rev-vdW-DF2 gives solid Rh(hfac)(C2H4)2 (molecular crystal, orthorhombic, sp. gr. Pnma, 4 f.u. per unit cell) a Rh-O bond length (avg.) of 2.061 angstrom, a Rh-C bond length (avg.) of 2.125 angstrom, a shortest F···H contact between neighbouring molecules of 2.46 angstrom, a shortest C···H contact between neighbouring molecules of 2.80 angstrom, a shortest H···H contact between neighboring molecules of 2.26 angstrom and a shortest Rh···Rh contact between neighboring molecules of 4.03 angstrom.

rev-vdW-DF2 gives the Rh(acac)3 crystal (hypothetical molecular crystal, P21/c, primitive cell containing 4 f.u., structure prototype: the Cr analog) a Rh-O bond length (avg.) of 2.007 angstrom, a shortest O···H contact between neighbouring molecules of 2.28 angstrom, a shortest C···H contact between neighbouring molecules of 2.74 angstrom, a shortest H···H contact between neighboring molecules of 2.20 angstrom and a shortest Rh···C contact between neighbouring molecules of 4.33 angstrom.